DFT results

La2GaMoO6 (space group P21/c) / r²SCAN / calculated band gap 1.5 eV